Computed values

Q: What does r2SCAN+rVV10 give for Cd2Cl6KRb (Cmcm)?
A: The nearest neighbours (Cd–Cl) is 2.41 Å, the nearest neighbours (Rb–Cl) is 3.22 Å and the nearest neighbours (K–Cl) is 3.26 Å.